Calculated properties

According to LAK with a full core hole on r²SCAN geometries, an O atom (neighbours Ga at 1.87 Å (which has 4 O), In at 2.14 Å (6 O), In at 2.25 Å (6 O), In at 2.33 Å (6 O)) in melt-quenched amorphous InGaZnO4 (quench rate 270 K/ps) (no defects, quench #3, broadening = 1 eV, energy calibrated to expt. ZnO peak) (remark: such values missed their lab check; a learned potential made the glass) has an O K-edge absorption onset at a cross section of 0.25 Mb of 532.48 eV, a spectral centroid E_c of the oxygen K-edge absorption in the range 528 to 548 eV of 538.22 eV, an energy of the 1st of 3 peaks in the oxygen K-edge X-ray absorption spectrum of 533.9 eV, a position of the 2nd of 3 oxygen K-edge absorption peaks of 537.5 eV and an O K-edge XAS peak energy E_peak (3rd of 3) of 545.2 eV.